Within RPA@r²SCAN, cubic PbCuRh$_2$ in Fm$\bar{3}$m is found to have an E$_{form}$ of -0.10 eV atom⁻¹.

tetragonal In$_2$AuSc$_3$ in P4/mmm was studied in HSE (remark: doubtful: it relaxed to a cell whose proportions differ from the given one's by over 8%), where its E$_{form}$ equals -0.62 eV atom⁻¹.

Within optPBE-vdW, tetragonal HgAg$_2$SiS$_4$ in I$\bar{4}$2m is found to have an E$_{form}$ of -0.39 eV atom⁻¹.

Within DFT-LDA, rhombohedral ZnCaSbH in R$\bar{3}$m (remark: doubtful: it includes the strain energy of another functional's geometry) is found to have an E$_{form}$ of -0.59 eV atom⁻¹.